r2SCAN gives H trapped at a vacancy of Au in purple gold (Fm-3m) (H next to 4 Al) a shortest H-Al distance of 1.97 Å and a distance of H from the nearest ideal Au site (a vacated one) of 1.24 Å.
r2SCAN gives the point defect Hᵢ in titanium monoaluminide (P4/mmm) (most stable site, H next to 2 Al and 4 Ti) (remark: run without spin, though r2SCAN would give the crystal moments) a shortest H-Al distance of 1.98 Å, a shortest H-Ti distance of 2.00 Å and a distance of H from the nearest ideal Al site of 1.91 Å.